cubic Mg2NiAg (Fm-3m, cubic) by DFT (LDA) => calculated band gap 0.00 eV
tetragonal CoRhNi10 (I4/mmm, tetragonal) by PBEsol+DMFT => largest long-lived d-shell local moment in the paramagnetic state 1.132 μ_B, max. instantaneous d moment 1.730 μ_B, m*/m_band 2.245